DFT results

1. gas-phase reaction SiH2Br2 + HF → SiHFBr2 + H2: PBE0-D3(BJ) (remark: not checked against measurements; the barrier from the reactants' complex may be much higher) enthalpy of activation at 298 K (one step, relative to separated reactants) 119.0 kJ/mol, entropy of the transition state relative to the separated reactants at 298 K and 1 bar, single step -130 J/(mol K)
2. ligand redistribution TaBr₅(g) + SiH₂Cl₂(g) → TaHBr₄(g) + SiHBrCl₂(g): r2SCAN-D4//ωB97X-D3(BJ) (remark: not checked against measurements) Δ‡H at 298 K (singlet PES, referenced to separated reactants) 63.9 kJ/mol
3. the gas-phase reaction MoOF4 + cyclo[NHSiH2NHSiH2] → Mo(cyclo[NSiH2NHSiH2])(OH)F4, second reactant: a molecular model of a silazane ring of two Si; surface modeled: silicon nitride: CCSD(T)//ωB97X-D3(BJ) (remark: not checked against measurements; a structure keeps a stray imaginary mode; its basis overbinds saddles with such heavy atoms, so the barrier is probably too low) Δ‡H at 298 K (singlet PES, referenced to separated reactants) 136.8 kJ/mol
4. gas-phase reaction MoHCl3 → MoCl2 + HCl: ωB97M-V//PBE0-D3(BJ) (remark: not checked against measurements; spin-contaminated; the products need a change of spin) Δ‡H at 298 K (one step) 241.3 kJ/mol, ΔG‡ (298 K, 1 bar), one step 233 kJ/mol, ΔG‡ (500 K, 1 bar), one step 228 kJ/mol, ΔG‡ (700 K, 1 bar), one step 224 kJ/mol
5. gas-phase reaction Mo(NtBu)2(NMe2)2 → Mo(NtBu)2H(NMe2) + MeN=CH2: r2SCAN-D4//PBE0-D3(BJ) (remark: not checked against measurements) Δ‡H at 298 K (one step) 184.5 kJ/mol
6. the gas-phase reaction Se(iBu)2 → SeH(iBu) + Me2C=CH2: CCSD(T)//PBE0-D3(BJ) (remark: not checked against measurements) Δ‡H at 298 K (one step) 277.6 kJ/mol
7. bimolecular oxidative-addition reaction between RhCl(CO)₂(g) and Si₂H₆(g) producing Rh(SiH₃)₂Cl(CO)₂(g): ωB97M-V//ωB97X-D3(BJ) (remark: this method missed its lab check on activation energies) Δ‡H at 298 K (singlet PES, referenced to separated reactants) -74.0 kJ/mol
8. gas-phase reaction TiCl3(OiPr) → TiHCl3 + Me2CO: ωB97M(2)//PBE0-D3(BJ) (remark: not checked against measurements; the saddle lies below the separated products; a structure keeps a stray imaginary mode) Δ‡H at 298 K (one step) 212.1 kJ/mol
9. gas-phase reaction WOF4 + H2 → W(O)HF3 + HF: r2SCAN-D4//PBE0-D3(BJ) (remark: not checked against measurements) enthalpy of activation at 298 K (one step, relative to separated reactants) 157.1 kJ/mol
10. gas-phase reaction Al(NEtMe)3 + H2O → Al(NEtMe)2(OH) + HNEtMe: ωB97M-V//PBE0-D3(BJ) (remark: not checked against measurements; the saddle lies below the separated products; the reactants first form a complex; the barrier from the reactants' complex may be much higher) enthalpy of activation at 298 K (one step, relative to separated reactants) -57.4 kJ/mol, Gibbs free energy of activation at 298 K and 1 bar (one step, relative to separated reactants) -6 kJ/mol, Gibbs free energy of activation at 500 K and 1 bar (one step, relative to separated reactants) 29 kJ/mol, Gibbs free energy of activation at 700 K and 1 bar (one step, relative to separated reactants) 63 kJ/mol
11. gas-phase ligand exchange MoH2Cp2 + AlH3 → MoH3Cp + AlH2Cp: PBE0-D3(BJ)//ωB97X-D3(BJ) (remark: not checked against measurements; the saddle lies below the separated products) enthalpic barrier at 298 K from infinitely separated reactants along the triplet reaction path 64.3 kJ/mol
12. ligand redistribution TaCl₅(g) + SiH₂I₂(g) → TaCl₄I(g) + SiH₂ClI(g): PBE0-D3(BJ)//ωB97X-D3(BJ) (remark: not checked against measurements) Δ‡H at 298 K (singlet PES, referenced to separated reactants) 57.4 kJ/mol
13. gas-phase reaction GaMe2Cl + H2O → GaMeCl(OH) + CH4: ωB97M(2)//PBE0-D3(BJ) (remark: not checked against measurements; the barrier from the reactants' complex may be much higher) enthalpy of activation at 298 K (one step, relative to separated reactants) 61.5 kJ/mol
14. gas-phase reaction Zn(NMe2)2 + H2S → Zn(NMe2)(SH) + HNMe2: ωB97M(2)//PBE0-D3(BJ) (remark: not checked against measurements; the reactants first form a complex; the barrier from the reactants' complex may be much higher) enthalpy of activation at 298 K (one step, relative to separated reactants) -10.8 kJ/mol
15. gas-phase reaction Ti(nPr)4 → TiH(nPr)3 + propene: PBE0-D3(BJ)//ωB97M-V (remark: not checked against measurements; the saddle lies below the separated products) Δ‡H at 298 K (one step) 116.0 kJ/mol
16. gas-phase reaction Ti(OiPr)4 + HF → TiF(OiPr)3 + iPrOH: r2SCAN-D4//PBE0-D3(BJ) (remark: not checked against measurements; the reactants first form a complex; the barrier from the reactants' complex may be much higher) enthalpy of activation at 298 K (one step, relative to separated reactants) -37.3 kJ/mol